We ran PBE+D3(BJ) on Zn₂MgO₃ (space group C2/m, no. 12) (remark: doubtful: it includes the strain energy of another functional's geometry) and found that its formation enthalpy is -1.78 eV per atom.
We ran PET-OMat-S (machine-learned potential) on MoWTa (space group Fmm2, no. 42) and found that its formation enthalpy is -0.08 eV per atom.
When VZrAs₂Cl₂ (space group Pm, no. 6) is calculated with MACE-MPA-0 (machine-learned potential) (remark: doubtful: it includes the strain energy of another functional's geometry), the formation enthalpy is -0.78 eV per atom.
We ran LDA on a 2D slab of Bi₃SbTe₆ (space group Pm, no. 6) (thickness 1 layer) (remark: doubtful: it includes the strain energy of another functional's geometry) and found that its formation enthalpy is -0.13 eV per atom.
We ran LAK on HgCd₃S₄ (space group Cm, no. 8) (remark: doubtful: it includes the strain energy of another functional's geometry) and found that its formation enthalpy is -0.70 eV per atom.
When MoW₂Si₆ (space group C2/m, no. 12) is calculated with PBE, the formation enthalpy is -0.39 eV per atom.
We ran r2SCAN on TiHfS₄ (space group Cmmm, no. 65) and found that its formation enthalpy is -1.54 eV per atom.
When MoSeTe (space group R3m) is calculated with LDA (remark: doubtful: it includes the strain energy of another functional's geometry), the formation enthalpy is -0.41 eV per atom.